Simulation summary

We ran HSE06 + SOC on Li3Ag2Ge3 (Pn-3m) and found that its intrinsic S at 300 K is -22 uV/K, its intrinsic S at 600 K is -18 uV/K and its intrinsic S at 900 K is -17 uV/K.